crystal  symmetry  case  functional  remark  result
GaIn2Zr  No. 123  neutral indium antisite on the gallium site, 32-atom cell  r2SCAN+SOC  -  density of states within about 0.4 eV of the Fermi level 0.405 states/eV per atom
cubic antiperovskite ZnFe3C  -  neutral missing iron atom, 35-atom cell  r2SCAN  -  density of states within about 0.4 eV of the Fermi level 0.707 states/eV per atom; spin polarisation near the Fermi level -54.24 %; net spin moment of the cell 47.73 μB; largest spin moment on one atom 2.519 μB
Ga6N5As  No. 8  neutral missing gallium atom (site 5 of 6), 24-atom cell  PBEsol  doubtful: a label or description may not fit the structure that was computed  density of states within about 0.4 eV of the Fermi level 0.146 states/eV per atom
NiMo9Si6  No. 5  neutral missing molybdenum atom (6-fold site), 32-atom cell  HSE06  -  density of states within about 0.4 eV of the Fermi level 0.387 states/eV per atom
Sr2ScPt4Zn3  C222  -  HSE06  -  density of states within about 0.4 eV of the Fermi level 0.354 states/eV per atom
Al2Cu2Co  No. 107  manganese-for-cobalt substitution, 1 in 5  HISS  -  density of states within about 0.4 eV of the Fermi level 0.227 states/eV per atom; spin polarisation near the Fermi level -30.35 %; net spin moment of the cell 10.48 μB; largest spin moment on one atom 3.977 μB
PtV3N  No. 221  hydrogen-for-nitrogen substitution, 1 in 7  HISS  doubtful: the cells may differ in a second way, such as a distortion that only some of them made, so their differences needn't come from the stated change  density of states within about 0.4 eV of the Fermi level 0.384 states/eV per atom
SnPd2Y  No. 194  neutral interstitial palladium, 32-atom cell  PBEsol  -  density of states within about 0.4 eV of the Fermi level 0.505 states/eV per atom
2Ha-TaSe2  -  -  rVV10  -  density of states within about 0.4 eV of the Fermi level 0.676 states/eV per atom
Hf2Te3  No. 148  neutral missing hafnium atom (7-fold site), 30-atom cell  r2SCAN  -  density of states within about 0.4 eV of the Fermi level 0.381 states/eV per atom
SrMgAl4  P-3m1  -  PBEsol  doubtful  density of states within about 0.4 eV of the Fermi level 0.490 states/eV per atom
BaPdSi3  I4mm  -  PBEsol  -  density of states within about 0.4 eV of the Fermi level 0.331 states/eV per atom
Pt5Zn2Al  Pbam  Au substituting for Pt (next to 1 Al, 7 Pt and 4 Zn), 1 in 20  PBEsol  -  density of states within about 0.4 eV of the Fermi level 0.342 states/eV per atom
Fe3Si  No. 225  manganese-for-iron substitution (next to 4 Fe and 4 Si), 4.17% Mn  PBEsol  doubtful  density of states within about 0.4 eV of the Fermi level 0.887 states/eV per atom; spin polarisation near the Fermi level 28.73 %; net spin moment of the cell 32.56 μB; largest spin moment on one atom 2.479 μB
PdAsS  P213  Br substituting for S, 1 in 8  HSE03  -  density of states within about 0.4 eV of the Fermi level 0.320 states/eV per atom
Nb2HfB4  No. 71  gallium-for-boron substitution (9-fold site), 1 in 20  PBEsol  -  density of states within about 0.4 eV of the Fermi level 0.185 states/eV per atom